Calculated properties

formula; symmetry; system; theory; remark; result; experiment
ScZr₃; Pmm2; on the lattice of YZr3; GGA-PBEsol; -; theoretical band gap 0.00 eV; -
Ba₄Si₂SeS₇; P1; -; r²SCAN; -; mean electron mass 0.86 m_e; -
MgCdGe₂As₄; I-4; -1% uniaxial strain along [100]; GGA-PBEsol; without LO-TO splitting; top optical phonon 293 cm-1; -
In₃Al₂P₂Sb₃; R3m; on the lattice of In3Al2As2Sb3; GGA-PBEsol; -; lowest optical phonon at the zone centre (negative if imaginary) 27.43 cm⁻¹; -
Zr₂SiPTe₂; P-4m2; -; rVV10; -; volume 23.4 Å³/atom; -
AuZn; P-6m2; on the lattice of AuAl; r²SCAN; -; "mean distance to the nearest neighbour 2.658 Å; mean distance from the Zn site to its 8 nearest neighbours 2.694 Å"; -
CsNO₃; Pmmn; -1% biaxial strain in the (100) plane; SOGGA; -; static permittivity 6.4; unstrained CsNO3 (P31): static permittivity = 8.3 (along c, 298 K, at 0.5 MHz)
SrTiPt2Ga; I-4m2; -1.5% biaxial strain in the (001) plane, other dimensions held; PET-OMAD-S (machine-learned potential); -; lowest optical phonon at the zone centre (negative if imaginary) 96.32 cm⁻¹; -